Simulation summary

| crystal | case | theory | remark | ETS(covered) − ETS(clean), both relative to the gas phase [eV] |
|---|---|---|---|---|
| elementary step H2* → 2H* on Ir(211) in the presence of 1.8 CH2CHCH2* per nm² | cell cross-section 1.09 nm^2 | optB88-vdW//rev-vdW-DF2 | the same calculation in rev-vdW-DF2 missed its lab check on clean surfaces' barriers; the saddle is mainly another motion than the bond's breaking; the clean surface's value is doubtful | 0.07 |
| transfer of one hydrogen atom from NH3* to the surface, leaving NH2*, on Ru(10-15) initially covered with 1.8 Cp rings/nm² | cell cross-section 1.69 nm^2 | r2SCAN+rVV10//rev-vdW-DF2 | the same calculation in rev-vdW-DF2 missed its lab check on clean surfaces' barriers; the clean surface's cell may differ in width | 0.32 |